Computed values

Compound; Case; Theory; Remark; Result
the reaction Al(iPr-amd)(C2H5)2* → Al(C2H5)2* + iPr-amd* on Al/Cu-terminated θ-CuAl2(101); iPr-amd: N,N'-diisopropylacetamidinate; harmonic transition-state theory on optB88-vdW//rev-vdW-DF2; the same calculation in rev-vdW-DF2 missed its lab check on barriers; "log10(k1/s⁻¹), forward step, T = 200 °C 11.5; log10(k1/s⁻¹), forward step, T = 300 °C 11.8; log10(k1/s⁻¹), forward step, T = 400 °C 12.0; log10 of the reverse rate coefficient in s⁻¹ per surface site at 300 °C, for unit coverages of the reacting species 9.5; common logarithm of the reaction probability per molecule striking the surface from the gas at 300 °C 0.0"
CpIr(COD)* -> CpIr(cyclo[CCH₂CH₂CHCHCH₂CH₂CH])* + H* on iridium(100); cod: 1,5-cyclooctadiene; harmonic transition-state theory on optB88-vdW//rev-vdW-DF2; the same calculation in rev-vdW-DF2 missed its lab check on barriers; "log10(k1/s⁻¹), forward step, T = 200 °C 6.4; log10(k1/s⁻¹), forward step, T = 300 °C 7.6; log10(k1/s⁻¹), forward step, T = 400 °C 8.4; common logarithm of the reaction probability per molecule striking the surface from the gas at 300 °C 0.0"
reaction RhCp(CO)* → Rh(Cp)* + CO* on Rh(100); -; harmonic transition-state theory on RPBE//rev-vdW-DF2; "a ligand is bound by another atom than usual; an adsorbate's ring lies on the surface, and has nearly left its metal"; "log10(k1/s⁻¹), forward step, T = 200 °C 12.7; log10(k1/s⁻¹), forward step, T = 300 °C 12.7; log10(k1/s⁻¹), forward step, T = 400 °C 12.8"
surface reaction HCOOH(ads) → HCO(ads) + OH(ads) on (CH₃)₃CN-covered Mo(110) (2.9 (CH₃)₃CN per nm²); 1.75 nm² cell; harmonic transition-state theory on rev-vdW-DF2; this method missed its lab check on clean surfaces' barriers; "log10(k1/s⁻¹), forward step, T = 200 °C 10.0; log10(k1/s⁻¹), forward step, T = 300 °C 10.6; log10(k1/s⁻¹), forward step, T = 400 °C 11.0; log10 of the reverse rate coefficient in s⁻¹ per surface site at 300 °C, for unit coverages of the reacting species -3.0"
reaction Ru(tmm)(CO)3* → Ru(CH2C(CH)CH2)(CO)3* + H* on Al/Ru-terminated RuAl(110); tmm: trimethylenemethane; harmonic transition-state theory on r²SCAN+rVV10//rev-vdW-DF2; "the same calculation in rev-vdW-DF2 missed its lab check on barriers; a pose with a barely broken bond is lower; the slab's lower magnetic state isn't used"; "log10(k1/s⁻¹), forward step, T = 200 °C 11.6; log10(k1/s⁻¹), forward step, T = 300 °C 11.8; log10(k1/s⁻¹), forward step, T = 400 °C 12.0"
reaction Ni(CH₂CHCH₂)₂* → Ni(CH₂CHCH₂)* + CH₂CHCH₂* on Si-terminated NiSi₂(111) precovered with 2.6 N(CH₃)₂ per nm²; 1.15 nm² cell; harmonic transition-state theory on rev-vdW-DF2; "this method missed its lab check on clean surfaces' barriers; may be too fast, as any rise to the separated fragments isn't counted"; "log10(k1/s⁻¹), forward step, T = 200 °C 9.7; log10(k1/s⁻¹), forward step, T = 300 °C 10.4; log10(k1/s⁻¹), forward step, T = 400 °C 10.8; base-10 logarithm of the reaction probability per incident gas molecule at 300 °C, if not blocked by the layer 0.0"
the reaction CH3OH* → CH3O* + H* on Ru(10-15) precovered with 1.8 acac per nm²; 1.69 nm² cell, acac: acetylacetonate; harmonic transition-state theory on rev-vdW-DF2; "this method missed its lab check on clean surfaces' barriers; the barrier may be too high, as the path starts above the reactants' lowest state"; "log10(k1/s⁻¹), forward step, T = 200 °C 2.1; log10(k1/s⁻¹), forward step, T = 300 °C 4.1; log10(k1/s⁻¹), forward step, T = 400 °C 5.5; log10 of the reverse rate coefficient in s⁻¹ per surface site at 300 °C, for unit coverages of the reacting species -2.3"
surface decomposition of SiFI₃* to SiI₃* + F* on the Si termination of Mo₅Si₃(110); -; harmonic transition-state theory on optB88-vdW//rev-vdW-DF2; "the same calculation in rev-vdW-DF2 missed its lab check on barriers; the path may rise further; only an estimate, as no saddle converged; further bonds break past the saddle"; "log10(k1/s⁻¹), forward step, T = 200 °C 12.0; log10(k1/s⁻¹), forward step, T = 300 °C 12.1; log10(k1/s⁻¹), forward step, T = 400 °C 12.1; log10 of the reverse rate coefficient in s⁻¹ per surface site at 300 °C, for unit coverages of the reacting species 3.0; common logarithm of the reaction probability per molecule striking the surface from the gas at 300 °C 0.0"